Simulation summary

Calculations on gaseous Mo(CO)5(OH2)⁺ (doublet, cation of: aquapentacarbonylmolybdenum) with ωB97X-D3(BJ) yield a ∠(C–Mo–O)_max of 180 °.